Task: estimate the r2SCAN meta-GGA result for ordered Zn-for-Ga substitution (1 per 8 Ga sites) in GaAs (gallium arsenide) in F-43m (charge-neutral Ga7ZnAs8 cell with F-43m symmetry, under [111] uniaxial tensile stress, remaining stresses zero) (remark: not checked against measurements; earlier instabilities weren't tested).
Answer: ideal tensile strength σ_ideal at the first Cauchy stress maximum 13.3 GPa, engineering strain corresponding to the ideal tensile strength 16.5 % and change in ideal tensile strength relative to the pure host 1.6 %

Task: estimate the HSE06 on r²SCAN geometries result for ordered As-for-N substitution (1 per 8 N sites) in AlN (aluminum nitride) in P63mc (wurtzite-type, uncharged Al8N7As cell in space group P3m1, [0001] tensile loading with all other stresses relaxed to zero) (remark: not checked against measurements; earlier instabilities weren't tested).
Answer: ideal strength in tension, estimated at the strain where the r2SCAN stress peaks 27.6 GPa